Cd3SnPb2As3Sb3 (Cm) | HSE06 | calculated Eg: 0.0 eV
(10-10)-oriented Pd2NiAu surface (R-3m), d_slab = 6.4 Å | PBEsol | calculated Eg: 0.0 eV
Ca2BiSbO6 (R3) | HSE06 | calculated widest gap in the density of states around EF: 3.635 eV | calculated energy separation between the highest filled and lowest empty states: 3.635 eV
KRb5Au2Br4 (C2/m) | r²SCAN | V/N: 41 Å3/atom
(001)-oriented Ba2CoN2 surface (I4/mmm), d_slab = 12.7 Å | HSE06 | maximum spin magnetic moment on a single atom: 0.929 μ_B
Mg2ZnBN3 (P63/mmc) | RS-DDH | calculated widest gap in the density of states around EF: 2.621 eV | calculated energy separation between the highest filled and lowest empty states: 2.621 eV
Pd13In3 (Amm2), neutral V_Pd defect (site 2 of 7), 32-atom cell, Pd-rich growth conditions | HSE06 (remark: doubtful: it includes the strain energy of another functional's geometry) | defect formation enthalpy ΔHf: 1.3 eV
RbTlI2 (R3m), (11-20) surface, 9.8 Å film | PBEsol | E_vac − E_CBM: 2.2 eV